Task: estimate the HSE06 result for Se on O's site in InGaZnO4 in P2/m (Ga and Zn ordered in rows, charge +3, spin 1/2, on the O site with 1 Ga and 3 In at a mean 2.15 Å, about C1 symmetry, nucleus: O with 1 Se at 1.84 Å, 1 Ga at 1.93 Å and 1 Zn at 2.11 Å, 1.84 Å from the atom with the most spin) (remark: this charge is never the stable one).
Answer: principal ¹⁷O hyperfine value (smallest in size) 3.32 MHz, principal ¹⁷O hyperfine value (middle in size) 6.40 MHz, principal ¹⁷O hyperfine value (largest in size) -18.2 MHz and core-polarization part of the isotropic ¹⁷O hyperfine coupling 4.66 MHz

Q: What does HSE06 give for As incorporated on the Si sublattice complexed with N incorporated on the O sublattice in low quartz (silicon dioxide) (charge -1, spin 1/2, about C1 symmetry, nucleus: O with 1 Si at 1.60 Å and 1 As at 1.86 Å, 1.86 Å from the atom with the most spin) (remark: this charge is never the stable one)?
A: The principal ¹⁷O hyperfine value (smallest in size) is -76.1 MHz, the principal ¹⁷O hyperfine value (middle in size) is -76.6 MHz, the principal ¹⁷O hyperfine value (largest in size) is -178 MHz and the core-polarization part of the isotropic ¹⁷O hyperfine coupling is 27.1 MHz.

Q: What does HSE06 give for Ti incorporated on the Hf sublattice in monoclinic hafnium dioxide (charge -2, spin 1, about C1 symmetry, nucleus: O with 3 Hf at 2.10 to 2.18 Å and 1 Ti at 2.25 Å, 2.25 Å from the atom with the most spin)?
A: The principal ¹⁷O hyperfine value (smallest in size) is 0.19 MHz, the principal ¹⁷O hyperfine value (middle in size) is 2.29 MHz, the principal ¹⁷O hyperfine value (largest in size) is 3.40 MHz and the core-polarization part of the isotropic ¹⁷O hyperfine coupling is 0.46 MHz.

Q: What does HSE06 give for Si incorporated on the Al sublattice complexed with a vacant Al site in α-aluminium oxide (charge -1, spin 1/2, about C1 symmetry, nucleus: O with 4 Al at 1.86 to 2.01 Å, 2.5 Å from the atom with the most spin)?
A: The principal ¹⁷O hyperfine value (smallest in size) is 2.02 MHz, the principal ¹⁷O hyperfine value (middle in size) is 2.09 MHz, the principal ¹⁷O hyperfine value (largest in size) is -51.3 MHz and the core-polarization part of the isotropic ¹⁷O hyperfine coupling is 14.6 MHz.

Task: estimate the HSE06 result for interstitial O in monoclinic ZrO2 in P21/c (charge +1, spin 1/2, about C1 symmetry, nucleus: O with 1 O at 1.36 Å and 3 Zr at 2.19 to 2.79 Å, part of the defect and with the most spin) (remark: this charge is never the stable one).
Answer: principal ¹⁷O hyperfine value (smallest in size) 57.4 MHz, principal ¹⁷O hyperfine value (middle in size) 59.4 MHz, principal ¹⁷O hyperfine value (largest in size) -252 MHz and core-polarization part of the isotropic ¹⁷O hyperfine coupling 89.1 MHz